Relaxed structures from a DFT study of interstitial O near the interface of ZrO2/SiO2 on Si(001)

They can include metastable forms and reference structures, such as a clean host or a free molecule. Learned potentials proposed many of the starting structures, and made any amorphous part.

A periodic cell (H4O131Si122Zr33, charge -1, net moment 1 μB), relaxed in r2SCAN:
290
Lattice="10.8885 0 0 0 10.8885 0 1.0815 -0.3679 38.1182" pbc="T T T"
O 2.911 2.714 0.193
Si 4.081 3.851 0.291
O 8.411 8.157 0.288
Si 1.656 1.704 0.445
Si 2.08 7.036 0.363
Si 9.561 9.308 0.351
Si 4.181 9.383 0.444
Si 7.322 6.977 0.543
Si 7.579 1.806 0.591
Si 9.267 3.571 0.646
Si 0.335 8.139 1.578
Si 2.904 0.041 1.651
Si 5.739 2.791 1.669
Si 3.088 5.458 1.735
Si 8.544 0.04 1.772
Si 8.405 5.381 1.849
Si 5.71 8.183 1.764
Si 0.175 2.744 1.894
Si 4.345 1.381 3.003
Si 9.873 6.796 3.043
Si 1.608 9.523 3.039
Si 1.629 4.153 3.098
Si 4.406 6.798 3.147
Si 7.096 9.57 3.081
Si 9.847 1.3 3.249
Si 6.994 4.104 3.188
Si 5.692 0.025 4.419
Si 2.996 2.736 4.407
Si 2.985 8.182 4.424
Si 8.472 8.164 4.403
Si 8.409 2.71 4.486
Si 0.288 5.482 4.482
Si 0.322 10.827 4.531
Si 5.707 5.465 4.562
Si 1.668 1.37 5.823
Si 7.041 1.359 5.823
Si 4.314 4.08 5.836
Si 9.794 4.094 5.819
Si 1.637 6.841 5.824
Si 7.118 6.835 5.837
Si 4.348 9.542 5.803
Si 9.796 9.494 5.836
Si 3.007 0.015 7.199
Si 8.421 -0.008 7.156
Si 0.272 2.723 7.172
Si 5.693 2.727 7.178
Si 8.448 5.45 7.204
Si 2.972 5.465 7.178
Si 0.265 8.153 7.203
Si 5.722 8.188 7.177
Si 9.772 1.358 8.52
Si 1.616 4.111 8.535
Si 7.052 4.081 8.54
Si 4.351 6.807 8.536
Si 1.623 9.527 8.541
Si 7.082 9.544 8.549
Si 4.366 1.379 8.566
Si 9.797 6.806 8.581
Si 5.743 0.023 9.911
Si 11.107 -0.025 9.877
Si 8.398 2.703 9.896
Si 3.003 2.78 9.886
Si 5.699 5.441 9.908
Si 11.146 5.437 9.929
Si 3 8.176 9.9
Si 8.418 8.173 9.926
Si 1.607 1.379 11.127
Si 9.729 4.08 11.246
Si 4.398 9.538 11.241
Si 7.072 1.358 11.334
Si 4.364 4.103 11.323
Si 1.63 6.817 11.262
Si 7.036 6.811 11.274
Si 9.754 9.534 11.317
Si 3.01 0.082 12.456
Si 11.101 2.652 12.49
Si 8.38 5.451 12.631
Si 11.153 8.165 12.63
Si 8.371 -0.041 12.745
Si 5.722 2.725 12.712
Si 3.005 5.512 12.655
Si 5.719 8.182 12.674
Si 1.568 4.04 13.767
Si 1.707 9.603 13.799
Si 4.319 1.311 13.988
Si 9.817 1.324 13.986
Si 9.771 6.809 13.985
Si 7.048 4.117 14.094
Si 4.288 6.928 14.091
Si 7.036 9.48 14.2
Si 2.659 2.514 15.125
Si 10.974 5.178 15.133
Si 0.589 0.177 15.216
Si 8.758 2.958 15.265
Si 3.312 8.777 15.284
Si 5.134 10.399 15.297
Si 5.873 5.772 15.361
Si 8.271 7.846 15.503
O 1.603 1.381 15.653
O 9.882 4.075 15.735
O 7.091 6.762 15.816
H 0.879 5.811 16.209
O 3.073 3.32 16.47
O 8.209 2.184 16.595
O 11.227 10.246 16.614
H 5.418 -0.057 16.695
O 2.522 8.663 16.748
O 5.093 5.44 16.752
O 8.944 8.126 16.977
Si 1.311 9.37 17.601
O 6.492 3.607 17.875
Si 2.592 3.39 18.018
O 10.037 5.935 18.009
Si 7.857 2.756 18.076
O 1.071 3.999 18.111
Si 5.313 4.68 18.159
Si 9.8 7.526 18.235
O 11.249 8.248 18.27
O 2.657 1.916 18.646
O 9.227 3.507 18.556
O 3.835 4.223 18.678
Si 10.509 4.527 18.691
O 1.98 10.278 18.754
O 7.395 1.594 19.071
O 5.943 5.612 19.316
Si 2.059 0.772 19.611
O 8.997 7.776 19.642
O 11.437 1.263 19.966
O 6.593 10.157 20.049
Si 7.488 0.609 20.344
O 10.746 4.799 20.253
O 9.085 0.3 20.47
Si 6.367 5.26 20.845
O 2.929 0.599 20.95
Si 10.347 1.055 21.121
O 7.816 4.611 21.106
Si 9.19 8.055 21.24
Zr 5.932 8.888 21.41
O 5.272 4.217 21.469
O 6.345 6.736 21.528
O 10.387 9.007 21.552
O 3.227 5.803 21.692
O 7.054 1.241 21.752
O 9.989 2.453 21.925
Zr 9.718 4.511 21.871
O 4.073 8.282 21.861
O 9.323 6.654 22.101
O 7.858 8.651 22.06
O 2.859 3.179 22.211
Si 3.879 4.42 22.235
O 1.501 7.706 22.218
O 10.959 0.306 22.422
Si 2.981 7.225 22.415
O 5.245 10.396 22.673
Zr 3.194 1.077 22.881
O 11.288 4.839 23.204
Zr 11.532 9.253 23.184
Zr 7.576 6.706 23.368
O 2.531 9.993 23.404
Zr 6.517 0.913 23.668
O 4.883 2.049 23.722
O 1.576 1.83 23.797
O 3.826 4.682 23.877
O 6.448 5.098 23.858
O 8.839 4.897 23.973
Zr 10.394 1.566 24.057
O 8.368 2.035 24.097
O 3.312 7.263 24.086
O 5.853 7.704 24.051
Zr 1.862 3.841 24.222
Zr 4.38 9.269 24.259
O 11.423 7.837 24.745
Zr 10.391 6.018 24.838
O 10.601 10.633 24.841
O 8.704 7.47 24.862
Zr 5.004 6.004 25.036
O 6.23 10.157 24.972
Zr 7.483 3.666 25.089
O 3.728 0.359 25.229
O 10.966 3.126 25.329
O 1.358 5.484 25.565
O 6.546 1.692 25.706
O 5.579 4.086 25.937
O 2.704 3.037 25.954
Zr 4.561 2.267 26.11
Zr 2.091 7.331 26.096
O 3.688 8.747 26.147
O 6.667 6.274 26.4
O 3.72 6.032 26.595
O 8.566 9.744 26.632
O 9.742 5.995 26.714
Zr 8.254 7.583 26.887
Zr 10.463 10.441 26.918
Zr 6.742 10.619 26.891
O 1.454 0.805 26.998
O 7.982 3.746 27.002
O 1.22 9.126 26.993
O 9.907 1.498 27.131
Zr 2.985 10.441 27.055
Zr 0.904 2.747 27.232
O 4.755 0.671 27.536
O 6.443 8.765 27.706
Zr 6.438 4.832 27.934
O 4.979 3.259 28.187
O 1.812 6.867 28.162
O 9.903 7.932 28.172
O 7.32 1.056 28.335
O 2.307 3.677 28.407
O 10.381 3.947 28.357
Zr 8.87 2.486 28.57
Zr 3.221 5.485 28.588
O 7.925 6.171 28.66
Zr 9.877 5.88 28.93
O 5.143 6.215 28.97
O 2.744 9.637 29.017
O 10.552 10.35 29.016
Zr 11.651 8.526 29.147
Zr 5.621 1.708 29.397
O 11.712 1.866 29.51
O 7.223 3.447 29.539
Zr 5.802 8.174 29.563
O 5.448 10.436 29.88
O 3.689 1.446 30.017
O 11.014 6.95 30.278
Zr 2.289 2.91 30.373
O 9.189 1.875 30.467
O 2.752 5.034 30.453
O 7.443 8.233 30.543
Zr 3.608 10.274 30.691
Zr 10.85 0.492 30.781
O 9.42 4.674 30.951
O 4.416 8.379 30.996
O 11.753 9.396 31.045
O 5.749 2.535 31.403
Zr 7.802 3.283 31.587
O 1.917 0.842 31.81
O 0.924 3.686 31.777
Si 7.729 8.449 32.121
Si 10.48 4.518 32.157
O 3.375 3.327 32.267
O 6.996 4.924 32.37
O 4.371 5.919 32.375
Zr 11.188 7.945 32.401
O 9.846 0.129 32.494
O 2.278 7.269 32.466
O 9.187 7.939 32.451
O 7.427 9.988 32.511
Zr 2.392 5.212 32.583
Si 4.74 2.603 32.693
O 7.748 1.74 32.833
O 11.114 5.847 32.797
O 3.243 9.779 32.81
O 6.583 7.569 32.92
Si 8.367 0.285 33.122
O 4.252 1.093 33.065
Si 2.764 0.398 33.161
Zr 4.128 7.761 33.178
O 9.757 3.622 33.337
Si 6.606 5.99 33.504
O 5.392 3.289 34.019
O 11.284 8.812 34.206
O 5.189 6.105 34.286
O 1.999 0.671 34.533
O 2.403 5.279 34.573
O 7.739 5.813 34.628
O 8.28 0.127 34.752
Si 10.081 3.438 34.962
O 3.317 7.742 35.018
O 11.568 2.778 35.271
O 8.834 2.581 35.522
Si 2.009 1.861 35.639
O 3.512 2.5 35.563
Si 5.125 2.811 35.556
O 9.971 4.909 35.627
Si 2.481 6.497 35.633
O 9.438 7.54 35.586
O 6.247 1.621 35.746
Si 10.906 8.245 35.653
Si 7.856 1.301 35.773
Si 8.825 6.065 35.76
O 11.907 7.055 36.075
O 5.447 3.818 36.813
O 10.93 9.328 36.899
O 1.925 1.2 37.128
O 2.972 5.882 37.074
O 8.067 5.961 37.202
O 8.211 0.8 37.268
H 5.913 9.601 37.362
H 10.875 3.615 37.451
O 4.18 7.884 38.09

A periodic cell (H4O131Si122Zr33), relaxed in r2SCAN:
290
Lattice="10.8885 0 0 0 10.8885 0 1.0815 -0.3679 38.1182" pbc="T T T"
O 2.902 2.728 0.262
Si 4.071 3.862 0.27
Si 2.076 7.023 0.318
O 8.415 8.168 0.344
Si 9.569 9.313 0.335
Si 1.649 1.703 0.43
Si 4.179 9.387 0.409
Si 7.324 6.975 0.495
Si 7.582 1.814 0.553
Si 9.279 3.575 0.619
Si 0.34 8.129 1.594
Si 2.91 0.041 1.652
Si 5.741 2.794 1.677
Si 5.709 8.185 1.746
Si 8.535 0.049 1.776
Si 8.407 5.376 1.835
Si 3.078 5.463 1.751
Si 0.165 2.742 1.902
Si 4.344 1.382 2.993
Si 9.866 6.791 3.029
Si 1.61 9.524 3.033
Si 1.623 4.149 3.09
Si 4.404 6.808 3.134
Si 7.092 9.566 3.063
Si 9.837 1.303 3.25
Si 6.996 4.109 3.18
Si 5.692 0.025 4.422
Si 2.994 2.732 4.417
Si 2.985 8.187 4.435
Si 8.466 8.162 4.407
Si 8.404 2.717 4.5
Si 0.278 5.476 4.489
Si 0.317 10.825 4.534
Si 5.701 5.467 4.561
Si 1.661 1.368 5.822
Si 7.037 1.359 5.823
Si 4.312 4.081 5.833
Si 9.79 4.094 5.825
Si 1.632 6.837 5.819
Si 7.111 6.834 5.834
Si 4.348 9.546 5.804
Si 9.793 9.491 5.833
Si 3.002 0.014 7.209
Si 8.417 -0.011 7.165
Si 0.268 2.72 7.185
Si 5.687 2.725 7.188
Si 8.44 5.45 7.215
Si 2.967 5.462 7.187
Si 0.259 8.149 7.211
Si 5.718 8.187 7.187
Si 9.766 1.355 8.524
Si 1.612 4.108 8.54
Si 7.047 4.079 8.545
Si 4.347 6.806 8.538
Si 1.618 9.524 8.543
Si 4.359 1.378 8.57
Si 9.79 6.805 8.584
Si 7.078 9.541 8.553
Si 5.737 0.021 9.922
Si 11.101 -0.03 9.889
Si 8.391 2.699 9.91
Si 2.997 2.776 9.901
Si 5.693 5.438 9.922
Si 11.14 5.434 9.939
Si 2.995 8.173 9.911
Si 8.412 8.168 9.939
Si 1.601 1.372 11.135
Si 4.394 9.531 11.246
Si 7.065 1.353 11.342
Si 4.358 4.098 11.332
Si 9.724 4.077 11.251
Si 1.625 6.813 11.266
Si 7.03 6.807 11.282
Si 9.747 9.529 11.324
Si 3.005 0.076 12.473
Si 11.094 2.646 12.507
Si 8.373 5.444 12.649
Si 11.146 8.157 12.642
Si 5.715 2.72 12.728
Si 2.997 5.508 12.667
Si 5.714 8.178 12.69
Si 8.363 -0.048 12.758
Si 1.56 4.039 13.774
Si 1.702 9.592 13.802
Si 4.314 1.305 14
Si 9.809 1.314 13.992
Si 9.766 6.801 13.994
Si 7.042 4.109 14.104
Si 4.279 6.924 14.098
Si 7.03 9.474 14.211
Si 2.649 2.514 15.143
Si 0.58 0.162 15.233
Si 10.971 5.174 15.157
Si 8.748 2.943 15.288
Si 3.304 8.773 15.304
Si 5.131 10.399 15.317
Si 5.86 5.762 15.384
Si 8.27 7.838 15.524
O 1.591 1.373 15.636
O 9.877 4.063 15.719
O 7.085 6.755 15.799
H 0.884 5.808 16.222
O 3.055 3.323 16.474
O 8.194 2.163 16.599
O 11.223 10.224 16.613
H 5.425 -0.056 16.71
O 2.511 8.649 16.749
O 5.075 5.438 16.759
O 8.944 8.119 16.979
Si 1.304 9.355 17.624
O 6.478 3.6 17.838
Si 2.574 3.383 18.035
O 10.025 5.919 17.986
Si 7.837 2.745 18.091
O 1.054 3.993 18.099
Si 5.305 4.669 18.173
Si 9.792 7.505 18.252
O 11.244 8.224 18.265
O 9.215 3.498 18.534
O 2.64 1.899 18.63
O 3.824 4.213 18.678
Si 10.493 4.519 18.703
O 1.98 10.273 18.75
O 7.357 1.587 19.071
O 5.948 5.598 19.311
Si 2.054 0.765 19.625
O 8.983 7.76 19.637
O 11.43 1.249 19.961
O 6.581 10.14 20.042
O 10.734 4.801 20.25
Si 7.474 0.589 20.346
O 9.077 0.3 20.433
O 2.933 0.594 20.947
Si 6.372 5.255 20.852
Si 10.33 1.046 21.116
O 7.818 4.589 21.08
Si 9.185 8.052 21.242
Zr 5.918 8.884 21.431
O 5.269 4.215 21.459
O 6.36 6.732 21.518
O 10.396 8.997 21.516
O 3.217 5.79 21.678
O 7.054 1.22 21.753
O 4.057 8.262 21.759
O 9.978 2.45 21.904
Zr 9.707 4.503 21.888
O 9.315 6.647 22.091
O 7.864 8.655 22.06
O 2.862 3.17 22.204
Si 3.876 4.416 22.232
O 1.496 7.7 22.2
O 10.926 0.292 22.417
Si 2.981 7.226 22.383
O 5.223 10.394 22.679
Zr 3.198 1.073 22.893
O 11.283 4.834 23.193
Zr 11.53 9.243 23.172
Zr 7.577 6.719 23.374
O 2.526 9.982 23.388
Zr 6.513 0.908 23.677
O 4.883 2.048 23.716
O 1.564 1.821 23.778
O 6.447 5.107 23.846
O 3.822 4.685 23.869
O 8.835 4.895 23.961
O 5.848 7.724 24.016
Zr 10.387 1.556 24.062
O 8.362 2.035 24.09
O 3.323 7.28 24.053
Zr 1.859 3.835 24.213
Zr 4.369 9.284 24.282
O 11.421 7.83 24.729
Zr 10.388 6.01 24.84
O 10.599 10.627 24.84
O 8.71 7.474 24.86
Zr 5.001 6.012 25.022
O 6.225 10.159 24.978
Zr 7.475 3.667 25.088
O 3.719 0.352 25.216
O 10.962 3.126 25.319
O 1.356 5.48 25.553
O 6.539 1.697 25.702
O 2.7 3.03 25.933
O 5.572 4.092 25.929
Zr 4.56 2.275 26.121
Zr 2.082 7.331 26.088
O 3.68 8.744 26.151
O 6.666 6.277 26.382
O 3.712 6.036 26.572
O 8.56 9.745 26.632
O 9.737 5.99 26.711
Zr 8.25 7.587 26.886
Zr 10.454 10.444 26.921
Zr 6.734 10.617 26.903
O 1.45 0.807 26.995
O 7.98 3.746 26.994
O 1.211 9.127 26.982
O 9.902 1.503 27.129
Zr 2.976 10.441 27.061
Zr 0.896 2.748 27.226
O 4.749 0.665 27.529
O 6.435 8.756 27.696
Zr 6.436 4.83 27.928
O 1.798 6.858 28.141
O 4.987 3.244 28.174
O 9.902 7.929 28.163
O 7.316 1.059 28.333
O 2.323 3.649 28.382
O 10.379 3.952 28.365
Zr 8.867 2.486 28.58
Zr 3.212 5.476 28.564
O 7.917 6.18 28.657
Zr 9.874 5.887 28.93
O 5.134 6.198 28.957
O 2.745 9.618 29.003
O 10.547 10.348 29.015
Zr 11.652 8.529 29.137
Zr 5.612 1.692 29.403
O 11.702 1.86 29.503
O 7.223 3.463 29.539
Zr 5.823 8.157 29.561
O 5.45 10.431 29.864
O 3.685 1.433 30.02
O 11.013 6.963 30.276
Zr 2.276 2.911 30.364
O 2.679 5.036 30.406
O 9.178 1.872 30.47
O 7.491 8.293 30.498
Zr 3.611 10.246 30.686
Zr 10.855 0.496 30.78
O 9.407 4.683 30.976
O 4.44 8.37 30.984
O 0.888 9.409 31.031
O 5.756 2.52 31.407
Zr 7.787 3.315 31.589
O 1.924 0.843 31.824
O 0.916 3.681 31.768
Si 7.758 8.486 32.083
O 3.381 3.341 32.223
Si 10.494 4.529 32.163
O 6.949 4.91 32.414
O 4.312 5.923 32.354
O 9.215 8.004 32.448
Zr 11.218 7.954 32.386
O 9.862 0.158 32.508
Zr 2.434 5.26 32.536
O 2.279 7.314 32.508
O 7.434 10.022 32.497
Si 4.734 2.627 32.68
O 11.112 5.869 32.79
O 6.623 7.568 32.841
O 3.297 9.791 32.803
O 7.764 1.781 32.87
Si 8.376 0.313 33.11
O 4.253 1.138 33.124
Si 2.789 0.393 33.158
Zr 4.212 7.698 33.193
O 9.789 3.64 33.368
Si 6.643 6.03 33.541
O 5.359 3.34 34.017
O 11.318 8.829 34.218
O 2.021 0.655 34.544
O 7.912 5.826 34.527
O 5.356 6.281 34.455
O 2.387 5.257 34.571
O 8.291 0.142 34.75
Si 10.114 3.452 34.97
O 3.322 7.738 35.031
O 11.582 2.766 35.309
Si 5.122 2.833 35.531
Si 2.022 1.85 35.627
O 3.522 2.495 35.62
O 8.867 2.603 35.566
Si 2.495 6.483 35.599
Si 10.962 8.256 35.649
Si 7.867 1.329 35.742
O 6.263 1.666 35.745
O 10.036 4.907 35.686
Si 8.898 6.076 35.729
O 9.489 7.564 35.654
O 1.062 7.075 36.133
O 5.44 3.828 36.821
O 10.965 9.347 36.917
O 1.928 1.188 37.136
O 2.987 5.846 37.065
O 8.084 5.969 37.166
O 8.19 0.804 37.259
H 5.9 9.604 37.325
H 10.931 3.636 37.453
O 4.166 7.887 38.112

A periodic cell (H4O131Si122Zr33, charge -2), relaxed in r2SCAN:
290
Lattice="10.8885 0 0 0 10.8885 0 1.0815 -0.3679 38.1182" pbc="T T T"
O 2.906 2.706 0.232
Si 4.071 3.849 0.301
O 8.403 8.166 0.312
Si 1.65 1.691 0.449
Si 2.061 7.014 0.351
Si 9.565 9.307 0.37
Si 4.163 9.371 0.433
Si 7.316 6.973 0.5
Si 7.572 1.803 0.586
Si 9.265 3.558 0.65
Si 0.327 8.121 1.586
Si 2.896 0.029 1.654
Si 5.732 2.784 1.673
Si 3.074 5.451 1.741
Si 5.701 8.168 1.742
Si 8.531 0.036 1.777
Si 8.389 5.377 1.828
Si 0.166 2.729 1.902
Si 4.336 1.37 3.004
Si 9.855 6.783 3.039
Si 1.6 9.51 3.041
Si 1.618 4.143 3.102
Si 4.398 6.792 3.142
Si 7.081 9.556 3.072
Si 6.988 4.1 3.182
Si 9.834 1.292 3.256
Si 5.681 0.011 4.417
Si 2.986 2.725 4.408
Si 2.978 8.173 4.425
Si 8.457 8.154 4.399
Si 8.398 2.707 4.487
Si 0.272 5.47 4.482
Si 0.311 10.815 4.531
Si 5.697 5.458 4.557
Si 7.03 1.349 5.819
Si 1.657 1.359 5.823
Si 4.305 4.07 5.834
Si 9.784 4.084 5.823
Si 1.625 6.83 5.82
Si 7.106 6.826 5.837
Si 4.338 9.532 5.806
Si 9.784 9.482 5.834
Si 2.996 0.005 7.2
Si 8.41 -0.018 7.154
Si 0.262 2.712 7.173
Si 5.682 2.716 7.176
Si 8.436 5.441 7.205
Si 2.961 5.455 7.176
Si 0.253 8.141 7.202
Si 5.711 8.177 7.179
Si 9.761 1.346 8.52
Si 1.606 4.101 8.535
Si 7.041 4.069 8.54
Si 4.339 6.796 8.535
Si 1.611 9.516 8.541
Si 7.073 9.534 8.549
Si 4.355 1.369 8.566
Si 9.787 6.795 8.582
Si 5.732 0.013 9.911
Si 11.096 -0.037 9.878
Si 8.387 2.692 9.896
Si 2.992 2.769 9.887
Si 5.687 5.43 9.909
Si 11.135 5.425 9.93
Si 2.989 8.165 9.899
Si 8.408 8.162 9.927
Si 1.595 1.367 11.128
Si 9.718 4.068 11.246
Si 4.387 9.526 11.241
Si 7.061 1.347 11.334
Si 4.353 4.092 11.324
Si 1.62 6.805 11.263
Si 7.025 6.799 11.274
Si 9.743 9.522 11.318
Si 2.999 0.071 12.456
Si 11.089 2.64 12.491
Si 8.368 5.438 12.632
Si 11.143 8.153 12.63
Si 8.36 -0.053 12.745
Si 5.711 2.714 12.713
Si 2.994 5.501 12.657
Si 5.708 8.17 12.674
Si 1.557 4.029 13.768
Si 1.696 9.591 13.799
Si 4.308 1.3 13.989
Si 9.805 1.311 13.988
Si 9.76 6.796 13.984
Si 7.037 4.104 14.096
Si 4.278 6.916 14.094
Si 7.026 9.467 14.2
Si 2.647 2.503 15.127
Si 10.962 5.166 15.136
Si 0.577 0.162 15.217
Si 8.744 2.943 15.269
Si 3.302 8.767 15.286
Si 5.125 10.388 15.297
Si 5.861 5.758 15.366
Si 8.263 7.833 15.505
O 1.591 1.368 15.646
O 9.87 4.061 15.727
O 7.081 6.75 15.812
H 0.87 5.799 16.208
O 3.058 3.309 16.47
O 8.194 2.167 16.595
O 11.218 10.231 16.612
H 5.409 -0.068 16.695
O 2.514 8.656 16.746
O 5.083 5.425 16.754
O 8.939 8.113 16.973
Si 1.302 9.359 17.607
O 6.48 3.591 17.867
Si 2.578 3.378 18.022
O 10.024 5.92 18.001
Si 7.844 2.739 18.083
O 1.058 3.99 18.105
Si 5.305 4.666 18.165
Si 9.791 7.51 18.238
O 11.244 8.228 18.259
O 9.218 3.492 18.545
O 2.639 1.9 18.639
O 3.824 4.208 18.676
Si 10.496 4.515 18.697
O 1.97 10.269 18.753
O 7.378 1.574 19.068
O 5.939 5.599 19.313
Si 2.05 0.761 19.621
O 8.99 7.769 19.635
O 11.427 1.248 19.97
O 6.581 10.138 20.053
Si 7.476 0.588 20.348
O 10.735 4.789 20.252
O 9.077 0.291 20.457
Si 6.369 5.253 20.848
O 2.926 0.593 20.95
Si 10.331 1.044 21.126
O 7.814 4.588 21.085
Si 9.187 8.05 21.238
Zr 5.916 8.88 21.435
O 5.266 4.216 21.464
O 6.359 6.729 21.52
O 10.393 8.996 21.533
O 3.213 5.792 21.681
O 4.052 8.259 21.73
O 7.049 1.225 21.752
O 9.977 2.447 21.915
Zr 9.709 4.501 21.885
O 9.316 6.644 22.088
O 7.864 8.649 22.061
O 2.859 3.173 22.208
Si 3.874 4.419 22.235
O 1.496 7.703 22.206
O 10.931 0.292 22.427
Si 2.984 7.232 22.379
O 5.221 10.392 22.683
Zr 3.197 1.073 22.891
O 11.28 4.831 23.197
Zr 11.53 9.244 23.182
Zr 7.58 6.719 23.372
O 2.531 9.981 23.394
Zr 6.51 0.911 23.678
O 4.882 2.048 23.706
O 1.566 1.82 23.782
O 6.445 5.109 23.846
O 3.82 4.69 23.871
O 8.834 4.896 23.965
O 3.331 7.29 24.047
O 5.851 7.731 24.01
Zr 10.389 1.555 24.075
O 8.362 2.032 24.096
Zr 1.859 3.834 24.218
Zr 4.373 9.295 24.299
O 11.42 7.829 24.734
Zr 10.386 6.009 24.847
O 10.599 10.625 24.847
O 8.711 7.475 24.86
Zr 5.003 6.017 25.024
O 6.232 10.163 24.983
Zr 7.472 3.668 25.091
O 3.728 0.351 25.223
O 10.966 3.124 25.326
O 1.357 5.481 25.554
O 6.533 1.703 25.701
O 2.704 3.028 25.93
O 5.57 4.095 25.93
Zr 4.561 2.278 26.141
Zr 2.084 7.332 26.095
O 3.682 8.744 26.16
O 6.668 6.28 26.38
O 3.712 6.037 26.566
O 8.558 9.748 26.639
O 9.736 5.992 26.714
Zr 8.251 7.59 26.892
Zr 10.453 10.443 26.938
Zr 6.732 10.622 26.914
O 1.453 0.805 26.991
O 7.985 3.752 26.99
O 1.212 9.128 26.985
O 9.903 1.503 27.136
Zr 2.975 10.439 27.077
Zr 0.901 2.745 27.244
O 4.752 0.66 27.535
O 6.425 8.76 27.693
Zr 6.441 4.828 27.934
O 1.811 6.868 28.139
O 5.001 3.236 28.172
O 9.903 7.933 28.163
O 7.319 1.068 28.334
O 2.34 3.641 28.375
O 10.384 3.958 28.368
Zr 8.871 2.488 28.596
Zr 3.214 5.476 28.573
O 7.911 6.196 28.658
Zr 9.873 5.89 28.946
O 5.139 6.19 28.955
O 2.743 9.629 29.01
O 10.549 10.35 29.019
Zr 11.654 8.529 29.151
Zr 5.616 1.691 29.429
O 11.709 1.86 29.491
O 7.235 3.481 29.541
Zr 5.837 8.154 29.569
O 5.464 10.449 29.877
O 3.688 1.439 30.017
O 11.027 6.953 30.261
Zr 2.272 2.92 30.377
O 2.658 5.034 30.392
O 9.19 1.874 30.468
O 7.522 8.348 30.464
Zr 3.622 10.247 30.702
Zr 10.867 0.501 30.793
O 9.406 4.701 30.978
O 4.444 8.373 30.962
O 0.887 9.416 31.035
O 5.756 2.545 31.412
Zr 7.785 3.347 31.613
O 1.93 0.852 31.823
O 0.904 3.683 31.758
Si 7.784 8.509 32.056
O 3.378 3.343 32.215
Si 10.497 4.545 32.171
O 6.936 4.918 32.437
O 4.294 5.922 32.354
O 9.243 8.033 32.409
Zr 11.25 7.976 32.438
O 9.872 0.183 32.514
Zr 2.457 5.284 32.548
O 2.282 7.337 32.528
O 7.451 10.037 32.492
Si 4.735 2.649 32.693
O 11.111 5.888 32.787
O 6.656 7.564 32.775
O 3.31 9.803 32.796
O 7.765 1.792 32.856
Si 8.383 0.331 33.118
O 4.263 1.148 33.111
Si 2.8 0.403 33.163
Zr 4.254 7.664 33.235
O 9.79 3.655 33.369
Si 6.679 6.065 33.568
O 5.35 3.359 34.031
O 11.317 8.867 34.244
O 2.028 0.661 34.541
O 7.988 5.829 34.486
O 5.441 6.395 34.502
O 2.386 5.262 34.577
O 8.294 0.163 34.751
Si 10.119 3.462 34.98
O 3.315 7.729 35.035
O 11.582 2.759 35.298
Si 2.023 1.848 35.643
O 3.519 2.498 35.605
O 8.859 2.619 35.553
Si 5.121 2.843 35.554
Si 2.491 6.48 35.622
O 9.493 7.582 35.639
O 6.264 1.672 35.731
O 10.059 4.917 35.691
Si 8.917 6.088 35.738
Si 10.962 8.28 35.68
Si 7.869 1.342 35.762
O 1.052 7.08 36.122
O 5.439 3.826 36.837
O 10.967 9.356 36.943
O 1.931 1.181 37.138
O 2.967 5.845 37.08
O 8.084 5.976 37.151
O 8.199 0.817 37.263
H 5.888 9.593 37.351
H 10.896 3.592 37.465
O 4.15 7.877 38.108
